crystal  space group  functional  formation energy per atom [eV atom⁻¹]
hexagonal LaPtAl  P6̄m2  r2SCAN  -1.03